{"formula": "BaYF5", "sg": "P4/mmm", "xc": "r²SCAN", "bulk modulus B0 [GPa]": 95}
{"formula": "tetragonal MnPt5", "sg": "P4/mmm", "xc": "r²SCAN", "bulk modulus B0 [GPa]": 236}
{"formula": "orthorhombic Y2NiRuAl", "sg": "Imm2", "xc": "r²SCAN", "bulk modulus B0 [GPa]": 104}
{"formula": "tetragonal BaMg2InSi", "sg": "I4mm", "xc": "r²SCAN", "bulk modulus B0 [GPa]": 44}
{"formula": "Ce6Mg23P", "sg": "Fm-3m", "xc": "r²SCAN", "bulk modulus B0 [GPa]": 40}
{"formula": "monoclinic SiTe2", "sg": "P21/c", "xc": "r2SCAN+rVV10", "bulk modulus B0 [GPa]": 14}
{"formula": "cubic Ba2IrAuZn6", "sg": "Fm-3m", "xc": "r²SCAN", "bulk modulus B0 [GPa]": 67}
{"formula": "Au2Se", "sg": "Pn-3m", "xc": "r2SCAN+rVV10", "bulk modulus B0 [GPa]": 69}